DFT results

According to r2SCAN meta-GGA, a (010)-oriented surface of thallium iodide TlI₃ [Pnma] (15.5 Å thick film) has a calculated electronic band gap of 1.73 eV.
According to DFT (PBEsol), a (110)-oriented surface of Ca-Mg-Au compound CaMgAu₂ [P4/mmm] (7.2 Å thick film) has a calculated electronic band gap of 0.00 eV.
According to r2SCAN meta-GGA, a (111)-oriented surface of fcc Ni (18.0 Å thick film) (remark: doubtful: it includes the strain energy of another functional's geometry) has a specific surface energy of 2.12 J/m². In the lab, Ni (Fm-3m) shows a mean surface energy of 2.385 J/m² (high temperature, printed temperature unit doubtful).
According to N12, K_Ba (site 2 of 4) in Ba-Al compound Ba₇Al₁₃ [P3̄m1] (1/14 substitution) (remark: doubtful: it includes the strain energy of another functional's geometry) has a substitutional energy of 1.60 eV.
According to DFT-LDA, a (110)-oriented surface of In₂SbBi [I4̄2d] (4.7 Å thick film) has an electron affinity χ of 3.68 eV.
At the HSE06 hybrid DFT level, neutral Va_Pt (next to 6 Se) in a sheet of VPt₂SSe₅ (cell size N_atoms = 27) shows a geometric thickness (center to center of the outermost atoms) of 3.738 Å, an average outward breathing displacement of the defect's nearest neighbours of -0.140 Å and a greatest distance moved by any host atom of 0.733 Å.
According to DFT-LDA, a (001)-oriented surface of AgNO₃ [P2₁2₁2] (10.2 Å thick film) has a calculated lowest direct bandgap of 2.194 eV.
According to r²SCAN+SOC, the (110) surface of V2AuS4 [Imm2] (6.1 Å film) has a mean density of states in a window of roughly ±0.2 eV centred on EF of 0.279 states/eV per atom.
According to vdW-DF2, neutral Vac_Nb in Nb-Mo compound Nb₃Mo₁₃ [Pm3̄m] (cell size N_atoms = 32) has a mean density of states in a window of roughly ±0.4 eV centred on EF of 0.689 states/eV per atom.
At the r²SCAN+D3(BJ)+SOC level, a neutral Al vacancy in ZrAuAl2 [P4/mmm] (32-atom cell, from the pure elements) shows an energy of formation of 2.16 eV.
According to DFT-LDA, neutral Vac_Cu in Mg-Ag-Cu compound Mg₃AgCu₂ [P4/mmm] (cell size N_atoms = 24) has a mean density of states in a window of roughly ±0.4 eV centred on EF of 0.307 states/eV per atom.
According to DFT (PBEsol), Au4Ag2Li2Cd [C2/m] has a heat of formation of -0.29 eV/atom.